Compound & Symmetry & Case & Functional & Remark & Formation energy E$_{f}$ [eV] \\
\hline
Mo4SeTe7 & P3m1 & neutral H interstitial, 36-atom cell, from the pure elements & LDA & doubtful: it includes the strain energy of another functional's geometry & 0.40 \\